Computed values

Calculations on ZnSnAsP (No. 24) (+1.2% [100] uniaxial strain) with hybrid DFT (HSE06) yield an average electron effective mass of 0.07 mₑ.
Calculations on NdCu₂BiO₂Se₂ (No. 99) with MACE-MPA-0 (machine-learned potential) yield a lowest zone-center optical phonon frequency (negative if imaginary) of 40.47 cm⁻¹.
Calculations on HfCdMg2 (P4/mmm) with PET-MAD-S 1.6 (machine-learned potential) (remark: without LO-TO splitting) yield a maximum zone-center phonon frequency (no LO-TO splitting) of 277 cm⁻¹.
With SOGGA, we obtain for Mg₂Zn₅O₇ (No. 44) (ordered, space group Imm2, 43% unlike pairs) (remark: doubtful: it includes the strain energy of another functional's geometry) an E − E(Imm2 order, 29% unlike pairs) of -2.561 meV atom⁻¹.